Computed values

formula  symmetry  method  result
cubic ScZrRhIr  F-43m  r2SCAN  interband ε2 (3 eV) 9.1; interband ε2 (5 eV) 14
tetragonal BaAu2Sn2  I4/mmm  r2SCAN  interband ε2 (3 eV) 12; interband ε2 (5 eV) 6.3
V4Ni5  I4/mmm  r2SCAN  interband ε2 (3 eV) 23; interband ε2 (5 eV) 8.4
tetragonal SrIr4Si2  P4_2/mnm  r2SCAN  interband ε2 (3 eV) 19; interband ε2 (5 eV) 6.4
orthorhombic ScPtGaSi  Cmc2_1  r2SCAN  interband ε2 (0.5 eV) 22; interband ε2 (0.75 eV) 20; interband ε2 (1 eV) 20; interband ε2 (1.25 eV) 24; interband ε2 (1.5 eV) 28; interband ε2 (2 eV) 23
tetragonal La2Ni4GaSb3  P-4m2  r2SCAN  interband ε2 (3 eV) 10; interband ε2 (5 eV) 8.3
monoclinic Ce6B2C3Br3  P2/m  r2SCAN  interband ε2 (3 eV) 6.5; interband ε2 (5 eV) 5.3
monoclinic Sr3Zn2Al4  C2/m  r2SCAN  interband ε2 (3 eV) 12; interband ε2 (5 eV) 3.7
rhombohedral Sc4CuGaAl2  R-3m  r2SCAN  interband ε2 (0.5 eV) 12; interband ε2 (0.75 eV) 8.8; interband ε2 (1 eV) 14; interband ε2 (1.25 eV) 23; interband ε2 (1.5 eV) 29; interband ε2 (2 eV) 23
AgAuTe4  P2/c  r2SCAN+rVV10  interband ε2 (0.5 eV) 4.3; interband ε2 (0.75 eV) 13; interband ε2 (1 eV) 31; interband ε2 (1.25 eV) 38; interband ε2 (1.5 eV) 31; interband ε2 (2 eV) 25
Pd7InP2Te2  I4/mmm  r2SCAN  interband ε2 (3 eV) 8.4; interband ε2 (5 eV) 4.6
rhombohedral Hf3Pd2Al7  R-3m  r2SCAN  interband ε2 (0.5 eV) 46; interband ε2 (0.75 eV) 34; interband ε2 (1 eV) 24; interband ε2 (1.25 eV) 25; interband ε2 (1.5 eV) 28; interband ε2 (2 eV) 26